Computed values

Calculations on O loss from MoO2Cl2* to give MoOCl2* and O* on the Si-terminated (110) facet of Mo3Si already carrying 14.8 H adatoms per nm² (slab cell with a surface area of 1.35 nm²) with harmonic transition-state theory on optB88-vdW//rev-vdW-DF2 (remark: the same calculation in rev-vdW-DF2 missed its lab check on clean surfaces' barriers; the layer rearranges into a higher form than its reference, and a lower one may exist; an adsorbed state may be short-lived; a lower path, on which other bonds change too, may exist; may be too fast, as any rise to the separated fragments isn't counted) yield a log10 k_f(200 °C) in s⁻¹ of 3.4, a log10 k_f(300 °C) in s⁻¹ of 5.1 and a log10 k_f(400 °C) in s⁻¹ of 6.3.
Calculations on the reaction Ga(C2H5)3(g) → Ga(C2H5)2* + C2H5* (dissociative adsorption) at neighbouring atoms of two dimers in one row (bare Si and bare Si) on otherwise H-covered Si(001) with a (2×1) reconstruction (in-plane supercell area 2.36 nm²) with HSE06-D3(BJ)//r2SCAN+rVV10 (remark: not checked against measurements) yield a ΔE_ads before reaction (negative if bound) of -1.19 eV and a reaction energy ΔE, separated reactants → product of -3.41 eV.
With HSE06 on r2SCAN geometries, we obtain for an O atom (bonded to 2 In, 1 Ga and 1 Zn; 3.60 Å from the defect) at an O vacancy holding two H (charge 0; as two H on metals; the missing O was bonded to 4 In; nearest metals In at 2.2 Å, In at 2.3 Å, In at 2.4 Å, In at 2.8 Å and Zn at 3.0 Å) in amorphous In-Ga-Zn oxide (In:Ga:Zn = 2:1:3) (remark: such values missed their lab check; a learned potential made the glass) a ¹⁷O quadrupolar coupling constant C_Q of -3.13 MHz.
Calculations on the ligand transfer F* + BBr3 → Br* + BFBr2, which hands Br to a top Ga atom (originally bonded to 5 F) on GaF3(01-12) at its fivefold site (2.01 nm² slab cell) with HSE06-D3(BJ)//r2SCAN+rVV10 (remark: not checked against measurements) yield an adsorption energy of the reactant in the initial state, negative when bound of -1.22 eV, an E_rxn, isolated reactants to isolated products of -0.89 eV, a ΔE from separated reactants to adsorbed products, prior to desorption of -1.13 eV and a product desorption energy of 0.24 eV.
Calculations on gaseous Ge(hmds)2 (name: bis(bis(trimethylsilyl)amido)germanium) with PBE0-D3(BJ)//ωB97X-D3(BJ) (remark: not checked against measurements) yield a first vertical ionization energy of 7.44 eV, an adiabatic ionization energy of 6.92 eV, an EA (vertical) of 0.25 eV, an EA_adiab of 0.86 eV and a vertical electron detachment energy of the anion of 1.34 eV.
With ωB97M-V//r2SCAN+rVV10, we obtain for the reaction Hf* + 4 F* + CH3OH(g) → Hf vacancy + HfF3(OCH3)(g) + HF(g) at a top Hf atom (originally bonded to 6 F; already out on the surface, 6.3 Å from its lattice site) on fluorinated monoclinic HfO2(-111), with 18.3 F per nm² (in a rebuilt form of the surface, 1.31 nm² cell) (remark: r2SCAN+rVV10 missed its lab check on which materials etch; the surface has many rebuilt forms, and lower ones may exist; the surface is metastable, as it has a lower form) a ΔE_rxn per atom removed (overall reaction) of 2.92 eV.
Calculations on B interstitial at the coincidence-site interface between Si-terminated CoSi2(111) and Ta-terminated WC-type TaN(0001) (area per solute 0.86 nm², supercell with 7:12 surface cells, rotation angle 10.9°, in-plane strains in TaN of -2.2% and -2.2%) with PBEsol (remark: the same calculation in r2SCAN missed its lab check; an idealized interface, with no sites tried inside the TaN; it's nearly two separate defects in one place; on the faces it's nearly two separate defects; the conductor would break within itself first) yield a Rice-Wang change in work of separation per solute atom, solute on the CoSi2 fracture surface (negative if embrittling) of 0.35 eV.
Calculations on a C atom (in a molecule with no bond to the surface; bonded to 3 H and C; one of 8 alike) of intact adsorbed Hf(NEt2)4 on β-Si3N4(0001) with 6.0 NH2 and 6.0 NH per nm² (coverage 0.67 per nm²) with PBEsol ΔSCF on r2SCAN+rVV10 geometries (remark: not checked against measurements) yield a core-level C 1s binding-energy shift (relative to C bonded to 3 H and C in gaseous Hf(NEt2)4) of -0.82 eV.
With HSE06-D3(BJ)//r2SCAN+rVV10 with a ωB97M-V cluster correction, we obtain for the reaction O-H* + Si2Cl6 + H2O → O-Si(SiCl3)Cl2* + HCl + H2O (first ligand exchange; SiCl3 = trichlorosilyl) on α-cristobalite SiO2(101) slab with 4.9 single Si–OH groups per square nanometer of surface (A_cell = 1.63 nm²) (remark: not checked against measurements) a coadsorption energy of the two molecules before reaction (negative when bound) of -1.43 eV, an E(separated products) − E(separated reactants) of -0.71 eV, a reaction energy ΔE_r before product desorption, referenced to the separated reactants of -1.58 eV and an E_des, both gas-phase products of 0.87 eV.
With RPBE on r2SCAN geometries, we obtain for La replacing Al in NiAl (Pm-3m) (chemical potentials bounded by the elemental phases or spontaneous vacancy formation, competing compounds not considered) (remark: not checked against measurements) a solution energy of La under Ni-rich conditions, relative to bulk La of 2.29 eV and a solution energy of La under Al-rich conditions, relative to bulk La of 3.33 eV.
Calculations on the reaction Ir(C2H4)2(acac)(g) + 2 N2H4(g) → Ir(s) + 3/2 C2H4(g) + 4 HCN(g) + 2 CO(g) + 13/2 H2(g) (acac: acetylacetonate) with CCSD(T) with measured sublimation enthalpies yield a Δ_rH(298 K) of 4.52 eV.
With harmonic transition-state theory on rev-vdW-DF2, we obtain for CH3CH(CH3)OH* → CH3CH(CH2)OH* + H* on EtCp-precovered Mo(110) (2.3 EtCp/nm²) (slab cell with a surface area of 1.75 nm²) (remark: this method missed its lab check on clean surfaces' barriers; may be too fast, as any rise to the separated fragments isn't counted) a log10 k_f(200 °C) in s⁻¹ of 3.1, a log10 k_f(300 °C) in s⁻¹ of 4.7, a log10 k_f(400 °C) in s⁻¹ of 5.9 and a decadic logarithm of the reactive sticking coefficient at 300 °C in the absence of blocking by the layer of -7.7.
Calculations on interstitial Pd in zinc-blende BP (F-43m) with G0W0 from r2SCAN + r2SCAN relaxation energies (remark: a lower state may be missing; less sure for a partly filled d or f shell; not converged with the cell's size; not checked against measurements) yield a (+/0) thermodynamic transition level above the valence band edge of 0.22 eV.
Calculations on a Ga atom (bonded to 4 O; 3.67 Å from the defect) at an O vacancy with one H 3.8 Å away (charge -1; as H on metal; the missing O was bonded to 3 Ga; the metals nearest to the vacant site are Ga at 1.4 Å, In at 2.1 Å, Zn at 2.4 Å, Ga at 3.3 Å and Ga at 3.4 Å) in amorphous phase of In-Ga-Zn-O with 1:3:2 cation stoichiometry with HSE06 on r2SCAN geometries (remark: such values missed their lab check; a learned potential made the glass; metals trap two of the electrons, and in HSE06 such forms are almost never as stable as charge +1) yield a ⁷¹Ga C_Q of -18.3 MHz.
With r2SCAN on r2SCAN+rVV10 geometries, we obtain for a surface F atom (bonded to 3 Hf; 3.5 Å below the adsorbate-free surface's top heavy atom; one of 2 alike) beside intact adsorbed AlEt3 on fluorinated monoclinic HfO2(-111) surface (18.3 F/nm²) (0.76 nm⁻² coverage) (remark: the surface is metastable, as it has a lower form; partly dissociated, with a bond stretched by over 18%; a bond of the surface opens) an atoms-in-molecules (AIM) charge on F in the ground state of -0.78 e, a net Bader charge of the core-ionized fluorine atom, core-hole charge included of -0.06 e and a range of initial-state F 1s core-level shifts among like atoms (max − min) of 0.12 eV.
With HSE06 on r2SCAN geometries, we obtain for an O atom (bonded to 4 In; 3.11 Å from the defect) at an O vacancy holding one H (charge -1; as H on metal; the missing O was bonded to 2 In and 1 Ga; nearest metals Ga at 1.9 Å, In at 2.3 Å, In at 2.3 Å, In at 3.3 Å and In at 3.5 Å) in amorphous phase of In-Ga-Zn-O with 3:2:1 cation stoichiometry (remark: such values missed their lab check; a learned potential made the glass; it may ionize in a larger cell; metals trap two of the electrons, and in HSE06 such forms are almost never as stable as charge +1) a ¹⁷O quadrupolar coupling constant C_Q of 2.45 MHz.